Simulation summary

rhombohedral Sr-Al-Sn compound Sr$_{2}$AlSn$_{3}$ [R3m]
functional: r2SCAN with the coupling to phonons
Sommerfeld coefficient γ in r2SCAN: 5.12 mJ/(mol K²)

cubic Pd$_{3}$Te$_{4}$ (palladium telluride) [Fd$\bar{3}$m]
functional: r2SCAN with the coupling to phonons
Sommerfeld coefficient γ in r2SCAN: 14.37 mJ/(mol K²)

orthorhombic ZrGe$_{3}$ (zirconium germanide) [Cmcm]
functional: r2SCAN with the coupling to phonons
Sommerfeld coefficient γ in r2SCAN: 3.50 mJ/(mol K²)

tetragonal Zr-In compound ZrIn$_{2}$ [I4$_{1}$/amd]
functional: r2SCAN with the coupling to phonons
Sommerfeld coefficient γ in r2SCAN: 2.64 mJ/(mol K²)